Simulation summary

Calculations on the reaction O-SiH(NMe2)2* + OH → O-Si(NMe2)2(OH)* + H (ligand's substitution by a radical; following O-H* + SiH(NMe2)3 → O-SiH(NMe2)2* + HNMe2; the grafted Si is bonded to one O of the surface) on hydroxylated α-cristobalite SiO2(101) with 4.9 single silanols per nm² (1.63 nm² surface cell) with r2SCAN+rVV10 (remark: not checked against measurements; a higher saddle may lie on the way; depends on whether the radical takes a hydrogen bond) yield a transition-state energy (relative to the separated reactants) of -1.76 eV, a reverse barrier (from the adsorbed products) of 0.04 eV and an overall barrier (largest rise from any state to a later one, desorption included) of 0.19 eV.

With rev-vdW-DF2//r2SCAN+rVV10, we obtain for the reaction TiCl4 → TiCl3* + Cl* (with one of the surface's OH pulled off it and onto the Ti, so that the unit has no bond to the surface) on Cu2O(100) with 5.6 bridging OH per nm² (a model of copper's native oxide) (1.43 nm² cell) (remark: r2SCAN+rVV10 missed its lab check on barriers) a transition-state energy (relative to the separated reactants) of -0.90 eV.

Calculations on the reaction Ru(tmm)(CO)3 → Ru(tmm)(CO)2* + CO (Ru(tmm)(CO)3 = tricarbonyl(trimethylenemethane)ruthenium) at a full inhibitor layer of 2,2,6,6-tetramethyl-3,5-heptanedione (enol) (bound by Hthd + NH2* → C11H19O2* + NH3; 1.7 per nm²) on a-Si3N4 with 4.3 NH2/nm² and 4.3 NH/nm² (1.16 nm² supercell) with HSE06-D3(BJ)//r2SCAN+rVV10 (remark: not checked against measurements; from a constrained structure, not a true saddle; its edge-sharing tetrahedra may be unusually reactive; one patch of a glass that a learned potential made; the slab has a lower form) yield a transition-state energy (relative to the separated reactants) of 4.77 eV, an activation barrier (from the adsorbed state) of 5.28 eV and a shift of the transition-state energy by the inhibitor (inhibited less uninhibited surface, each at its best site) of 3.93 eV.

Calculations on the reaction phenol → OPh* + H* (by O-H scission) on amorphous Al2O3 with 7.2 OH per nm² (1.11 nm² cell) with ωB97M-V//r2SCAN+rVV10 (remark: r2SCAN+rVV10 missed its lab check on barriers; a lower path may exist; one patch of a glass that a learned potential made; the slab has a lower form) yield a transition-state energy (relative to the separated reactants) of -0.44 eV.

Calculations on the reaction [C5H13O2Si]* + Ru(EtCp)2 → EtCp* + [C5H13O2Si]Ru(EtCp)* (Ru(EtCp)2 = bis(ethylcyclopentadienyl)ruthenium) at a full inhibitor layer of trimethoxy(propyl)silane (bound by Si(nPr)(OMe)3 + H* → SiC5H13O2* + CH4O; 2.5 per nm²) on amorphous HfO2 with 6.7 OH per nm² (1.19 nm² cell) with optB88-vdW//r2SCAN+rVV10 (remark: not checked against measurements; from a constrained structure, not a true saddle; one patch of a glass that a learned potential made) yield a transition-state energy (relative to the separated reactants) of 4.09 eV and an activation barrier (from the adsorbed state) of 5.06 eV.

Calculations on the reaction Mo(cht)(CO)3 → C10H7MoO3* + H* (by C-H scission, on the surface's metal atoms; Mo(cht)(CO)3 = tricarbonyl(cycloheptatriene)molybdenum) on bare TiN(100) slab (1.16 nm² supercell) with r2SCAN+rVV10 (remark: this method missed its lab check on barriers) yield a transition-state energy (relative to the separated reactants) of -0.71 eV.

With optB88-vdW//r2SCAN+rVV10, we obtain for the reaction Ru(tmm)(CO)3 → Ru(tmm)(CO)2* + CO* (Ru(tmm)(CO)3 = tricarbonyl(trimethylenemethane)ruthenium) at a full inhibitor layer of butanal (bound by butanal → C4H7O* + ½ H2; 4.0 per nm²) on clean tungsten (110) surface (1.48 nm² supercell) (remark: not checked against measurements; the inhibitors move aside, over an unknown barrier) a transition-state energy (relative to the separated reactants) of 0.93 eV, an activation barrier (from the adsorbed state) of 1.47 eV, a shift of the transition-state energy by the inhibitor (inhibited less uninhibited surface, each at its best site) of 5.48 eV and a reaction energy (from the separated reactants to the adsorbed products) of -0.10 eV.

Calculations on the reaction Ru(C6H6)(chd) → C12H13Ru* + H* (by C-H scission; Ru(C6H6)(chd) = (benzene)(1,3-cyclohexadiene)ruthenium) at a full inhibitor layer of bis(dimethylamino)dimethylsilane (bound by SiMe2(NMe2)2 → SiC6H17N2* + ½ H2; 1.9 per nm²) on clean ruthenium (0001) surface (1.57 nm² supercell) with r2SCAN+rVV10 (remark: not checked against measurements; an unconfirmed saddle; the inhibitors move aside, over an unknown barrier) yield a transition-state energy (relative to the separated reactants) of 0.17 eV, an activation barrier (from the adsorbed state) of 0.95 eV and a shift of the transition-state energy by the inhibitor (inhibited less uninhibited surface, each at its best site) of 3.29 eV.

Calculations on the reaction [C5H7O2]* + HfCp(NMe2)3 → NMe2* + [C5H7O2]Hf(C5H5)(NMe2)2* (HfCp(NMe2)3 = (cyclopentadienyl)tris(dimethylamido)hafnium) at a full inhibitor layer of acetylacetone (enol) (bound by Hacac → C5H7O2* + ½ H2; 2.7 per nm²) on bare Cu(111) (1.48 nm² cell) with optB88-vdW//r2SCAN+rVV10 (remark: not checked against measurements; an unconfirmed saddle) yield a transition-state energy (relative to the separated reactants) of 0.64 eV and an activation barrier (from the adsorbed state) of 1.66 eV.

Calculations on the reaction O-H* + Hf(NMe2)4 → O-Hf(NMe2)3* + HNMe2 (Hf(NMe2)4 = tetrakis(dimethylamido)hafnium) at a full inhibitor layer of butanethiol (bound by BuSH + OH* → C4H9S* + H2O; 3.0 per nm²), less one molecule per cell, on hydroxylated monoclinic ZrO2(-111) facet bearing 4.5 bridging OH groups per square nanometer (1.33 nm² supercell) with r2SCAN+rVV10 (remark: not checked against measurements; an unconfirmed saddle) yield a transition-state energy (relative to the separated reactants) of -0.83 eV, an activation barrier (from the adsorbed state) of 0.68 eV and a shift of the transition-state energy by the inhibitor (inhibited less uninhibited surface, each at its best site) of 1.64 eV.